Calculated properties

We ran r2SCAN-D4//ωB97X-D3(BJ) on dissociative electron attachment to gas-phase GeCl2Br2 yielding Br⁻ and GeCl2Br (remark: not checked against measurements) and found that its thermochemical onset at 0 K is -0.25 eV. We ran B2GP-PLYP-D3(BJ)//ωB97X-D3(BJ) on the gas-phase dissociative electron attachment e⁻ + TaO(OMe)2 → Ta(OMe)2⁻ + O (remark: not checked against measurements; a ground state's spin is unsure; spin-contaminated) and found that its thermochemical onset at 0 K is 7.57 eV. We ran ωB97M-V//ωB97X-D3(BJ) on the gas-phase dissociative ionization e⁻ + Mo(NtBu)2H2 → Mo(NtBu)2H + H⁺ + 2 e⁻ (remark: not checked against measurements) and found that its thermochemical onset at 0 K is 16.50 eV. We ran r2SCAN-D4//ωB97X-D3(BJ) on the gas-phase dissociative electron attachment e⁻ + La(vinyl)Cl2 → LaCl2 + C2H3⁻ (remark: not checked against measurements) and found that its thermochemical onset at 0 K is 2.74 eV. When the gas-phase dissociative ionization e⁻ + SeH(OtBu) → SeH + OtBu⁺ (rearranged) + 2 e⁻ is calculated with PBE0-D3(BJ)//ωB97X-D3(BJ) (remark: not checked against measurements), the thermochemical onset at 0 K is 8.02 eV. When electron-impact cracking of GeH4 gas to GeH3⁺ + H + 2e⁻ is calculated with B2GP-PLYP-D3(BJ)//ωB97X-D3(BJ) (remark: not checked against measurements), the thermochemical onset at 0 K is 11.42 eV. When the reaction Te(SiH3)2(g) + e⁻ → Te(SiH3)⁺(g) + SiH3(g) + 2e⁻ is calculated with r2SCAN-D4//ωB97X-D3(BJ) (remark: not checked against measurements), the thermochemical onset at 0 K is 11.07 eV. When the gas-phase dissociative electron attachment e⁻ + InMe(NCO) → In(NCO) + CH3⁻ is calculated with r2SCAN-D4//ωB97X-D3(BJ) (remark: not checked against measurements), the thermochemical onset at 0 K is 0.76 eV. When the gas-phase dissociative ionization e⁻ + Sn(OH)(Me-amd) → Sn(Me-amd) + OH⁺ + 2 e⁻ (Me-amd: N,N'-dimethylacetamidinato) is calculated with PBE0-D3(BJ)//ωB97X-D3(BJ) (remark: not checked against measurements), the thermochemical onset at 0 K is 16.73 eV. When dissociative electron attachment to gas-phase SiHBr2I yielding Br⁻ and SiHBrI is calculated with ωB97M-V//ωB97X-D3(BJ) (remark: not checked against measurements), the thermochemical onset at 0 K is 0.57 eV. We ran CCSD(T)//ωB97X-D3(BJ) on the gas-phase dissociative ionization e⁻ + MoOBr → MoO⁺ + Br + 2 e⁻ (remark: not checked against measurements; some of this molecule's thresholds have a large triples correction; a ground state's spin is unsure) and found that its thermochemical onset at 0 K is 11.54 eV. When dissociative electron capture by gaseous Zn(SiCl3)Cl to form the ZnCl⁻ anion and neutral SiCl3 is calculated with r2SCAN-D4//ωB97X-D3(BJ) (remark: not checked against measurements), the thermochemical onset at 0 K is 0.83 eV. When electron-impact ion-pair formation from gas-phase CHF2CN giving CF2CN⁺ and H⁻ (parent molecule: difluoroacetonitrile) is calculated with ωB97M-V//ωB97X-D3(BJ) (remark: not checked against measurements), the thermochemical onset at 0 K is 12.74 eV. When the gas-phase dissociative electron attachment e⁻ + Sn(tBu)(NMe2) → Sn(tBu) + NMe2⁻ is calculated with r2SCAN-D4//ωB97X-D3(BJ) (remark: not checked against measurements), the thermochemical onset at 0 K is 2.10 eV. When the gas-phase electron-impact dissociative ionization GaCl3(OH2) + e⁻ → Cl⁺ + GaCl2(OH2) + 2e⁻ is calculated with CCSD(T)//ωB97X-D3(BJ) (remark: not checked against measurements), the thermochemical onset at 0 K is 17.28 eV. We ran ωB97M-V//ωB97X-D3(BJ) on the gas-phase ion-pair formation e⁻ + SiCl3(NH3) → SiCl2(NH3)⁺ + Cl⁻ + e⁻ (remark: not checked against measurements) and found that its thermochemical onset at 0 K is 6.48 eV.